crystal, space group, case, method, remark, top zone-centre optical mode [cm⁻¹]
ordered W0.5Mo0.5Te2, P-6m2, -, rev-vdW-DF2, without LO-TO splitting, 279
hcp Ti, -, [0001]–[1-100] shear strain: +3.6%, revPBE, "doubtful: differences from other cells or methods may come from unequal k-meshes, smearings or other settings; without LO-TO splitting", 180